Simulation summary

| formula | system | method | remark | result |
|---|---|---|---|---|
| Si-N bond breaking by H2O (H2SO4-assisted, aqueous, Si3N4 cluster model SiF3-NHSiH3) | 3 further explicit waters, etchant at 1 mol/L, its parts already together, associative path | LC-ωPBE-D3(BJ)/SMD//B3LYP-D4 | this method missed its lab check | Gibbs energy of the reactant complex relative to the separated reactants (25 °C) 27.0 kJ/mol; Gibbs energy of the first transition state relative to the separated reactants (Si-O forms, 25 °C) 44.7 kJ/mol; Gibbs energy of the first intermediate relative to the separated reactants (adduct, 25 °C) 19.2 kJ/mol; Gibbs energy of the second transition state relative to the separated reactants (H transfer, 25 °C) 21.5 kJ/mol; Gibbs energy of the second intermediate relative to the separated reactants (adduct, 25 °C) 13.6 kJ/mol; Gibbs energy of the third transition state relative to the separated reactants (Si-O forms, 25 °C) 21.2 kJ/mol |
| gas-phase reaction Co(acac)3 + NH3 → Co(NH2)(acac)2 + Hacac | acac: acetylacetonato | r2SCAN-D4//PBE0-D3(BJ) | not checked against measurements; the saddle lies below the separated products; the products need a change of spin; a lower saddle may have been missed; the barrier from the reactants' complex may be much higher | activation enthalpy at 298 K (one step, from separated reactants) 122.2 kJ/mol |
| reaction Si(CH3)2(N(C(CH3)(NCH(CH3)2))(CH(CH3)2))* → iPr-amd* + Si(CH3)2* on Cu(111) | iPr-amd: N,N'-diisopropylacetamidinate | harmonic transition-state theory on r2SCAN+rVV10//rev-vdW-DF2 | the same calculation in rev-vdW-DF2 missed its lab check on barriers | log10 of the forward rate constant in s⁻¹ (200 °C) 6.6; log10 of the forward rate constant in s⁻¹ (300 °C) 7.7; log10 of the forward rate constant in s⁻¹ (400 °C) 8.5; log10 of the backward rate constant in s⁻¹ (300 °C, per site at unit coverages) 7.4 |
| Ga in place of one Nb atom 2.2 Å below the Nb(110) surface | - | rev-vdW-DF2 | - | height of Ga above the clean surface's top atoms -2.30 Å; displacement of Ga from the lattice site 0.05 Å; distance from Ga to the nearest Nb 2.83 Å; Bader charge of Ga -0.59 e; largest displacement of a host atom 0.10 Å |